Computed values

gaseous ZrCl4⁺, doublet, cation of: zirconium tetrachloride by ωB97X-D3(BJ) -> shortest Zr-Cl distance (center to ligand) 2.260 Å, longest Zr-Cl distance (center to ligand) 2.402 Å, smallest Cl-Zr-Cl angle 68 degrees, largest Cl-Zr-Cl angle 117 degrees
amorphous form of InGaZnO4, O atom (bonded to 2 In, 1 Ga and 1 Zn; 3.15 Å from the defect) at an O vacancy holding two H (charge 0; as two H on metals; the missing O was bonded to 1 Ga and 3 Zn; nearest metals Zn at 1.7 Å, Zn at 1.9 Å, Zn at 2.5 Å, Ga at 3.1 Å and In at 3.4 Å) by LAK on r2SCAN geometries (remark: such values missed their lab check; a learned potential made the glass) -> quadrupole coupling C_Q of ¹⁷O -2.85 MHz
an isolated pair of neutral Li and F atoms, lowest electronic state found, relative to the separate atoms by scalar-relativistic LDA (remark: not checked against measurements) -> interaction energy (0.25 Å apart) 431.4 eV, interaction energy (0.3 Å apart) 283.4 eV, interaction energy (0.35 Å apart) 194.3 eV, interaction energy (0.4 Å apart) 138.7 eV, interaction energy (0.45 Å apart) 103.1 eV, interaction energy (0.5 Å apart) 79.51 eV
dissociation of gaseous Bi(NH2)3 into Bi(NH2)2 and NH2 by PBE0-D3(BJ)//ωB97X-D3(BJ) (remark: not checked against measurements) -> bond dissociation energy at 0 K 2.43 eV